Computed values

Calculations on CdMg3S3Te (space group R3m, No. 160) with N12 yield an elastic Debye temperature of 264.3 K.

Calculations on PtS3SeV (space group P3m1, No. 156) (spins ferromagnetic) with HSE06+D3(BJ) yield a largest spin moment on one atom of 1.319 μB.